HSE06-D3(BJ)//r2SCAN+rVV10 predicts that the reaction O-SiCl3* + H2O + pyridine → O-SiCl2(OH)* + pyridine·HCl (co-reactant's ligand exchange; following O-H* + SiCl4 → O-SiCl3* + HCl; the grafted Si is bonded to one O of the surface) on OH-terminated α-cristobalite SiO2(101) with 4.9 OH nm⁻² as single silanols (periodic cell with a 1.63 nm² cross section) (remark: the saddle covers only a later part of the step) has a computed thin-slab Eg at the TS including surface states of 4.52 eV.